DFT results

Ca₅O₆V [C2/m] | r2SCAN+U | average net Bader charge per Ca atom 1.51 e | average net Bader charge per V atom 1.47 e | average net Bader charge per O atom -1.51 e
ordered CoGa₀.₂₅Al₀.₇₅ [Pmmm] | DFT-r2SCAN | average net Bader charge per Co atom -1.57 e | average net Bader charge per Ga atom 0.20 e | average net Bader charge per Al atom 2.02 e
B₄LaO₁₂Tl₃ [R32] | DFT-r2SCAN | average net Bader charge per Tl atom 1.78 e | average net Bader charge per La atom 2.29 e | average net Bader charge per B atom 2.41 e | average net Bader charge per O atom -1.44 e
HfMn₆Ta₅ [Cmmm] | DFT-r2SCAN | average net Bader charge per Hf atom 1.27 e | average net Bader charge per Ta atom 0.69 e | average net Bader charge per Mn atom -0.79 e